Computed values

At the r2SCAN+rVV10//rev-vdW-DF2 level, Al(N(CH3)2)I2 adsorbed at the Al termination of D0₂₃ ZrAl3(110) (remark: the same calculation in rev-vdW-DF2 missed its lab check on binding energies; some starts fell apart, so it may be short-lived) shows a ΔG of adsorption at 200 °C and a pressure of 10 Pa, harmonic adsorbate model of -1.48 eV, a ΔG of adsorption at 300 °C and a pressure of 10 Pa, harmonic adsorbate model of -1.18 eV and a ΔG of adsorption at 400 °C and a pressure of 10 Pa, harmonic adsorbate model of -0.89 eV.

At the optB88-vdW//rev-vdW-DF2 level, SiBr3I adsorbed on Si-terminated Mo5Si3(110) (remark: the same calculation in rev-vdW-DF2 missed its lab check on binding energies) shows a ΔG of adsorption at 200 °C and a pressure of 10 Pa, harmonic adsorbate model of 0.47 eV, a ΔG of adsorption at 300 °C and a pressure of 10 Pa, harmonic adsorbate model of 0.74 eV and a ΔG of adsorption at 400 °C and a pressure of 10 Pa, harmonic adsorbate model of 1.00 eV.

At the r2SCAN+rVV10//rev-vdW-DF2 level, CH3F adsorbed on Al/Cu-terminated η2-CuAl(001) (axes b < c < a) (remark: the same calculation in rev-vdW-DF2 missed its lab check on binding energies) shows a ΔG of adsorption at 200 °C and a pressure of 10 Pa, harmonic adsorbate model of 0.61 eV, a ΔG of adsorption at 300 °C and a pressure of 10 Pa, harmonic adsorbate model of 0.81 eV and a ΔG of adsorption at 400 °C and a pressure of 10 Pa, harmonic adsorbate model of 1.02 eV.

According to optB88-vdW//rev-vdW-DF2, Al(N(CH3)2)2(iPr-amd) adsorbed on Al-terminated NiAl(100) (iPr-amd: N,N'-diisopropylacetamidinate) (remark: the same calculation in rev-vdW-DF2 missed its lab check on binding energies) has a ΔG of adsorption at 200 °C and a pressure of 10 Pa, harmonic adsorbate model of -1.24 eV, a ΔG of adsorption at 300 °C and a pressure of 10 Pa, harmonic adsorbate model of -0.84 eV and a ΔG of adsorption at 400 °C and a pressure of 10 Pa, harmonic adsorbate model of -0.44 eV.

According to rev-vdW-DF2, AlH2(Me-amd) adsorbed on Al-terminated θ-CuAl2(001) (Me-amd: N,N'-dimethylacetamidinate) (remark: this method missed its lab check on binding energies) has a ΔG of adsorption at 300 °C and a pressure of 10 Pa, harmonic adsorbate model of -0.18 eV and a ΔG of adsorption at 400 °C and a pressure of 10 Pa, harmonic adsorbate model of 0.16 eV.

According to rev-vdW-DF2, AlH2I adsorbed on Al-terminated Ni2Al3(10-11) (remark: this method missed its lab check on binding energies) has a ΔG of adsorption at 200 °C and a pressure of 10 Pa, harmonic adsorbate model of -1.22 eV, a ΔG of adsorption at 300 °C and a pressure of 10 Pa, harmonic adsorbate model of -0.96 eV and a ΔG of adsorption at 400 °C and a pressure of 10 Pa, harmonic adsorbate model of -0.70 eV.

At the rev-vdW-DF2 level, Ru(acac)3/RuAl(110) (Al/Ru-terminated) (acac: acetylacetonate) (remark: this method missed its lab check on binding energies) shows a ΔG of adsorption at 200 °C and a pressure of 10 Pa, harmonic adsorbate model of -2.23 eV, a ΔG of adsorption at 300 °C and a pressure of 10 Pa, harmonic adsorbate model of -1.85 eV and a ΔG of adsorption at 400 °C and a pressure of 10 Pa, harmonic adsorbate model of -1.47 eV.

According to optB88-vdW//rev-vdW-DF2, Rh(CH2CHCH2)(CO)2 on the (100) surface of rhodium (remark: the same calculation in rev-vdW-DF2 missed its lab check on binding energies) has a ΔG of adsorption at 200 °C and a pressure of 10 Pa, harmonic adsorbate model of -2.17 eV, a ΔG of adsorption at 300 °C and a pressure of 10 Pa, harmonic adsorbate model of -1.87 eV and a ΔG of adsorption at 400 °C and a pressure of 10 Pa, harmonic adsorbate model of -1.57 eV.